First-principles data

When BaRh2In (P6_3/mmc, no. 194) is calculated with DFT-r2SCAN, the average Bader charge of Ba is 1.25 e, the average Bader charge of Rh is -0.74 e and the average Bader charge of In is 0.23 e.

When LiTa2SbO8 (Cmmm, no. 65) is calculated with DFT-r2SCAN, the average Bader charge of Li is 0.91 e, the average Bader charge of Ta is 3.04 e, the average Bader charge of Sb is 3.15 e and the average Bader charge of O is -1.27 e.

When Pd2Au6Ga (P-1) is calculated with DFT-r2SCAN, the average Bader charge of Pd is -0.01 e, the average Bader charge of Au is -0.13 e and the average Bader charge of Ga is 0.77 e.

When ScFe3Si2 (P6/mmm, no. 191) is calculated with DFT-r2SCAN, the average Bader charge of Sc is 1.62 e, the average Bader charge of Fe is -0.22 e and the average Bader charge of Si is -0.48 e.

When TiBrCl2 (Amm2, no. 38) is calculated with r²SCAN+U+rVV10, the average Bader charge of Ti is 1.85 e, the average Bader charge of Br is -0.57 e and the average Bader charge of Cl is -0.64 e.

When La3AlSn3 (C2/m, no. 12) is calculated with DFT-r2SCAN, the average Bader charge of La is 1.29 e, the average Bader charge of Al is 0.32 e and the average Bader charge of Sn is -1.40 e.

When Zr5ZnGe3 (P6_3/mcm, no. 193) is calculated with DFT-r2SCAN, the average Bader charge of Zr is 1.19 e, the average Bader charge of Zn is -0.93 e and the average Bader charge of Ge is -1.68 e.

When YNi2RuB (P4/mmm, no. 123) is calculated with DFT-r2SCAN, the average Bader charge of Y is 1.66 e, the average Bader charge of Ni is -0.29 e, the average Bader charge of Ru is -0.65 e and the average Bader charge of B is -0.43 e.